First-principles data

N(CH$_3$)$_2$ elimination from Al(N(CH$_3$)$_2$)3* to Al(N(CH$_3$)$_2$)2* + N(CH$_3$)$_2$* on Al/Sc-terminated Al$_3$Sc(111) with an I precoverage of 5.4 per nm², A = 2.03 nm² by rev-vdW-DF2 -> length of the breaking Al-N bond in the transition state 3.10 Å, absolute value of the transition-state imaginary frequency, frozen slab 170 cm⁻¹, q$_{ads}$(TS), net Bader charge -0.08 e, ZPE correction to E$_a$,fwd -0.10 eV